Calculations on the protonolysis reaction Rh(CH2CHCH2)3 + (CH3)3CNH2 → Rh((CH3)3CNH)(CH2CHCH2)2 + CH3CHCH2 in the gas phase with ωB97X-D3(BJ) yield a ΔS‡ (298 K, 1 bar, singlet path, vs. separated reactants) of -201.9 J/(mol K) and a zero-point vibrational energy contribution to the enthalpy of activation from separated reactants along the singlet path of -4.9 kJ/mol.

Calculations on a C atom (in C2H5Zn; bonded to 3 H and C) of reacted ZnEt2 (split into C2H5Zn (on W) and C2H5 (on W)) on clean W(110) (coverage 0.88 × 10¹⁴ cm⁻²) with PBEsol ΔSCF on r²SCAN+rVV10 geometries (remark: its lab check passed, but had no case like this; other products may be lower; a charge-transfer final state, so the main line may lie higher) yield a C 1s binding energy (referenced to the Fermi level, calibrated to one measured line) of 284.30 eV.